bare TiN(100), reaction [C4H7O2]* + MoO2Cl2 → Cl* + [C4H7O2]MoO2Cl* at a full inhibitor layer of butanoic acid (bound by nPrCOOH → C4H7O2* + ½ H2; 5.6 per nm²), 1.78 nm² cell, gas at 10 Pa by transition-state theory on r2SCAN+rVV10 (remark: not checked against measurements; from a constrained structure, not a true saddle; the adsorbed precursor is ionized, so this holds only at about one per cell; the constraint may raise the top; with estimated vibrations) => Arrhenius activation energy of the reaction from the adsorbed state at 400 °C 1.75 eV, log10(ν / s⁻¹) of the reaction out of the adsorbed state at 400 °C 10.5, log10 of the surface reaction rate constant relative to the adsorbed state, k in s⁻¹, T = 400 °C -2.5, log10 of the forward rate per site in s⁻¹ at 400 °C, ignoring the reverse reaction -10.0
α-cristobalite SiO2(101) with 4.9 single silanols per nm², reaction Ru(tmm)(CO)3 → Ru(tmm)(CO)2* + CO (Ru(tmm)(CO)3 = tricarbonyl(trimethylenemethane)ruthenium), 1.63 nm² cell, gas at 10 Pa by transition-state theory on HSE06-D3(BJ)//r2SCAN+rVV10 (remark: r2SCAN+rVV10 missed its lab check on sticking probabilities; a lower path may exist) => Arrhenius activation energy of the reaction from the adsorbed state at 250 °C 1.71 eV, log10 of the surface reaction rate constant relative to the adsorbed state, k in s⁻¹, T = 250 °C -3.7, log10 of the reverse rate constant in s⁻¹ at 250 °C 9.6, log10 of the reactive sticking coefficient at 250 °C -15.2
aminated (001) surface of monoclinic HfO$_2$ with bridging NH$_2$ and OH densities of 3.8 and 3.8 nm⁻², respectively, reaction O-H* + Hf(NMe2)4 → O-Hf(NMe2)3* + HNMe2 (Hf(NMe2)4 = tetrakis(dimethylamido)hafnium), cell footprint 1.06 nm², gas pressure set to 10 Pa by transition-state theory on rev-vdW-DF2//r2SCAN+rVV10 (remark: this method missed its lab check on sticking probabilities; a lower path may exist; crowded by its periodic images; the slab has a lower form) => Arrhenius activation energy of the reaction from the adsorbed state at 250 °C 0.12 eV, log10 of the surface reaction rate constant relative to the adsorbed state, k in s⁻¹, T = 250 °C 12.8, log10 of the reverse rate constant in s⁻¹ at 250 °C 11.5, log10 of the reactive sticking coefficient at 250 °C -3.1
clean Ru(0001), reaction Ru(acac)3 → Ru(acac)2* + acac* (Ru(acac)3 = tris(acetylacetonato)ruthenium) at a full inhibitor layer of aniline (bound by aniline → C6H6N* + ½ H2; 1.9 per nm²), less one molecule per cell,, cell footprint 1.57 nm², gas pressure set to 10 Pa by transition-state theory on r2SCAN+rVV10 (remark: not checked against measurements; with estimated vibrations) => Arrhenius activation energy of the reaction from the adsorbed state at 250 °C 1.02 eV, log10(ν / s⁻¹) of the reaction out of the adsorbed state at 250 °C 13.1, log10 of the surface reaction rate constant relative to the adsorbed state, k in s⁻¹, T = 250 °C 3.3, log10 of the reverse rate constant in s⁻¹ at 250 °C 9.3, log10 of the forward rate per site in s⁻¹ at 250 °C, ignoring the reverse reaction 3.2
Si(110), with one H on each top Si atom, reaction Ru(tmm)(CO)3 → Ru(tmm)(CO)2* + CO (Ru(tmm)(CO)3 = tricarbonyl(trimethylenemethane)ruthenium), 1.25 nm² cell, gas at 10 Pa by transition-state theory on ωB97M-V//r2SCAN+rVV10 (remark: r2SCAN+rVV10 missed its lab check on sticking probabilities) => Arrhenius activation energy of the reaction from the adsorbed state at 250 °C 1.67 eV, log10 of the surface reaction rate constant relative to the adsorbed state, k in s⁻¹, T = 250 °C -2.9, log10 of the reverse rate constant in s⁻¹ at 250 °C 1.7, log10 of the reactive sticking coefficient at 250 °C -16.5
clean W(110), reaction MoF6 → MoF5* + F* at a full inhibitor layer of aniline (bound by aniline → C6H6N* + ½ H2; 2.7 per nm²), cell footprint 1.48 nm², gas pressure set to 10 Pa by transition-state theory on r2SCAN+rVV10 (remark: not checked against measurements; from a constrained structure, not a true saddle; with estimated vibrations) => Arrhenius activation energy of the reaction from the adsorbed state at 400 °C 0.47 eV, log10(ν / s⁻¹) of the reaction out of the adsorbed state at 400 °C 13.2, log10 of the surface reaction rate constant relative to the adsorbed state, k in s⁻¹, T = 400 °C 9.7, log10 of the reverse rate constant in s⁻¹ at 400 °C 9.4, log10 of the forward rate per site in s⁻¹ at 400 °C, ignoring the reverse reaction 4.1
clean Cu(111), reaction RuCpEt(CO)2 → Ru(C5H5)Et(CO)* + CO* (RuCpEt(CO)2 = dicarbonyl(cyclopentadienyl)(ethyl)ruthenium) at a full inhibitor layer of butanethiol (bound by BuSH → C4H9S* + ½ H2; 6.1 per nm²), cell footprint 1.48 nm², gas pressure set to 10 Pa by transition-state theory on rev-vdW-DF2//r2SCAN+rVV10 (remark: not checked against measurements; a surface atom is drawn up, over an unknown barrier; from a constrained structure, not a true saddle; its electronic state is in doubt; with estimated vibrations) => Arrhenius activation energy of the reaction from the adsorbed state at 250 °C 3.73 eV, log10 of the surface reaction rate constant relative to the adsorbed state, k in s⁻¹, T = 250 °C -23.7, log10 of the reactive sticking coefficient at 250 °C -39.3
(2×1)-O/Mo(110) with 1/2 ML of O at 3-fold sites, reaction [C4H9S]* + MoCl5 → Cl* + [C4H9S]MoCl4 at a full inhibitor layer of butanethiol (bound by BuSH → C4H9S* + ½ H2; 5.0 per nm²), cell footprint 1.82 nm², gas pressure set to 10 Pa by transition-state theory on rev-vdW-DF2//r2SCAN+rVV10 (remark: not checked against measurements; an unconfirmed saddle; each molecule is taken to wait as the bound ion; the adsorbed precursor is ionized, so this holds only at about one per cell; with estimated vibrations) => Arrhenius activation energy of the reaction from the adsorbed state at 400 °C 1.70 eV, log10 of the surface reaction rate constant relative to the adsorbed state, k in s⁻¹, T = 400 °C -0.3
amorphous Al2O3 with 7.2 OH per nm², reaction O-H* + MoO2(acac)2 → O-MoO2(acac)* + Hacac (MoO2(acac)2 = bis(acetylacetonato)dioxomolybdenum) at a full inhibitor layer of acetylacetone (enol) (bound by Hacac + OH* → C5H7O2* + H2O; 3.6 per nm²), 1.11 nm² cell, gas at 10 Pa by transition-state theory on optB88-vdW//r2SCAN+rVV10 (remark: not checked against measurements; crowded by its periodic images; one patch of a glass that a learned potential made; the slab has a lower form; with estimated vibrations) => Arrhenius activation energy of the reaction from the adsorbed state at 250 °C 2.36 eV, log10 of the surface reaction rate constant relative to the adsorbed state, k in s⁻¹, T = 250 °C -12.6